Computed values

When Cs₅AuAs₂ [R-3m, No. 166] is calculated with PBEsol, the hole conductivity effective mass (directional harmonic mean) is 0.626 m0, the Hill shear modulus is 6.70 GPa, the E_VRH is 17.76 GPa, the elastic modulus C11 is 30.07 GPa and the elastic modulus C12 is 14.93 GPa.
We ran mBJ on B3 BeS (-0.75% (111) biaxial strain) and found that its hole conductivity effective mass (directional harmonic mean) is 0.553 m0.
When AsFCl₂ [Cm, No. 8] is calculated with PBEsol+D3(BJ), the hole conductivity effective mass (directional harmonic mean) is 1.504 m0.
When C22H18B2 [P21/c] is calculated with r2SCAN+D4 (remark: doubtful), the hole conductivity effective mass (directional harmonic mean) is 3.162 m0.
When K2NiF4-type Ca₂GeO₄ (+1.5% (100) biaxial strain) is calculated with LDA, the hole conductivity effective mass (directional harmonic mean) is 1.246 m0.
We ran r2SCAN on MgZnMo₂N₄ [P-3m1, No. 164] (under uniaxial strain of -1.2% in the [0001] direction) and found that its hole conductivity effective mass (directional harmonic mean) is 0.633 m0, its strain energy Es is 2.710 meV/atom and its applied uniaxial stress (σ > 0 for tension) is -7.302 GPa.
When Cs₂Rb₂HgSb₂ [R-3m, No. 166] (+1% (0001) biaxial strain) is calculated with r2SCAN, the hole conductivity effective mass (directional harmonic mean) is 1.293 m0, the strain energy Es is 0.651 meV/atom and the average in-plane normal stress (+ tensile, − compressive) is 0.212 GPa.
We ran MGGAC on Rb₂Se₅ [C2/m, No. 12] (using the K₂Se₅ cell parameters) and found that its hole conductivity effective mass (directional harmonic mean) is 0.558 m0.
We ran rev-vdW-DF2 on Sb₄SSe₃Te₂ [R3m, No. 160] (remark: doubtful: the gap is so narrow that the bands may be inverted) and found that its hole conductivity effective mass (directional harmonic mean) is 0.550 m0.
We ran vdW-DF3-opt2 on NaAu₃ZrTe₄ [Imm2, No. 44] (remark: doubtful: the gap is so narrow that the bands may be inverted) and found that its hole conductivity effective mass (directional harmonic mean) is 0.500 m0.
When Y₂TaNbO₈ [P2, No. 3] is calculated with optB88-vdW, the hole conductivity effective mass (directional harmonic mean) is 1.846 m0.
When Pb₂I₃Br [P-3m1, No. 164] is calculated with r2SCAN-L, the hole conductivity effective mass (directional harmonic mean) is 1.050 m0.
When HAlTeO₅ [C2/c, No. 15] is calculated with PBEsol (remark: doubtful), the hole conductivity effective mass (directional harmonic mean) is 3.462 m0.
We ran r2SCAN on Li₄Hf₂Se₅S [Pm, No. 6] and found that its hole conductivity effective mass (directional harmonic mean) is 0.581 m0 and its median energy of optical excitations is 5.453 eV.
We ran PBEsol on Cu₃NbSeTe₃ [R3m, No. 160] and found that its hole conductivity effective mass (directional harmonic mean) is 0.361 m0, its Hill shear modulus is 24.18 GPa, its E_VRH is 59.80 GPa, its elastic modulus C11 is 75.18 GPa and its elastic modulus C12 is 24.27 GPa.
When Cs₄SnO₄ [C2/m, No. 12] is calculated with r2SCAN (remark: doubtful), the hole conductivity effective mass (directional harmonic mean) is 3.036 m0.
We ran r2SCAN-L on GeTe₂ [P4₁2₁2, No. 92] and found that its hole conductivity effective mass (directional harmonic mean) is 0.418 m0.
We ran LDA on NaCP [Cm, No. 8] (at p = 0.5 GPa) (remark: doubtful) and found that its hole conductivity effective mass (directional harmonic mean) is 1.570 m0.
When WMo₃S₆Se₂ [Imm2, No. 44] is calculated with r2SCAN+rVV10, the hole conductivity effective mass (directional harmonic mean) is 0.780 m0.
When BeZnSe₂ [Cm, No. 8] (uniaxial ε_[010] = +1.6%, ε⊥ = 0) is calculated with r2SCAN, the hole conductivity effective mass (directional harmonic mean) is 0.386 m0, the strain energy Es is 1.900 meV/atom and the applied uniaxial stress (σ > 0 for tension) is 2.026 GPa.
We ran PBEsol on Sr₄TaNbO₉ [P3c1, No. 158] (remark: doubtful) and found that its hole conductivity effective mass (directional harmonic mean) is 4.823 m0.
We ran SCAN on Sr₂GeO₄ [Ama2, No. 40] and found that its hole conductivity effective mass (directional harmonic mean) is 1.077 m0.
We ran rev-vdW-DF2 on N [Cmcm, No. 63] and found that its hole conductivity effective mass (directional harmonic mean) is 6.346 m0.
When BaSrSbI [R3m, No. 160] is calculated with TASK, the hole conductivity effective mass (directional harmonic mean) is 0.911 m0.
When Cs₂AuH₅ [I4mm, No. 107] ((001) plane strained biaxially by -3%, remaining dimensions unchanged) is calculated with PBEsol+D4, the hole conductivity effective mass (directional harmonic mean) is 1.029 m0, the strain energy Es is 3.494 meV/atom and the average in-plane normal stress (+ tensile, − compressive) is -0.926 GPa.
When Cs₄CdSc₂Cl₁₂ [R-3m, No. 166] is calculated with HSE06 (remark: doubtful), the hole conductivity effective mass (directional harmonic mean) is 1.994 m0.
When Mg4SSe2Te [C222] (+1.6% uniaxial strain along [001], other dimensions held) is calculated with r2SCAN, the hole conductivity effective mass (directional harmonic mean) is 1.393 m0, the strain energy Es is 1.272 meV/atom and the applied uniaxial stress (σ > 0 for tension) is 0.978 GPa.
We ran PBEsol+D3 on Cd₂LuSbO₆ [C2/m, No. 12] (remark: doubtful) and found that its hole conductivity effective mass (directional harmonic mean) is 2.291 m0.
When AgMgPS₂O₂ [C2, No. 5] is calculated with r2SCAN, the hole conductivity effective mass (directional harmonic mean) is 1.248 m0.
We ran HLE17 on Sn₃SiS₄Se₄ [P2/m, No. 10] (-0.75% (100) biaxial strain) and found that its hole conductivity effective mass (directional harmonic mean) is 0.575 m0.
We ran PBEsol on ε-Bi₂O₃ and found that its hole conductivity effective mass (directional harmonic mean) is 0.783 m0.
We ran r2SCAN on Au₂CO₃ [P2₁/m, No. 11] and found that its hole conductivity effective mass (directional harmonic mean) is 1.130 m0.